First-principles data

hydroxylated m-ZrO2(001) surface with 7.5 nm⁻² of bridging OH, reaction O-TiCl3* + H2O → O-TiCl2(OH)* + HCl (co-reactant's ligand exchange; following O-H* + TiCl4 → O-TiCl3* + HCl; the grafted Ti is bonded to two O and one OH of the surface), 1.07 nm² cell / r2SCAN+rVV10 / highest occupied level of the slab relative to the vacuum level before the reaction: -7.73 eV / slab LUMO energy relative to vacuum before the reaction step: -4.77 eV / highest occupied level of the slab relative to the vacuum level after the reaction and removal of any gaseous product: -7.60 eV / slab LUMO energy relative to vacuum after the reaction step (any gaseous product removed): -4.27 eV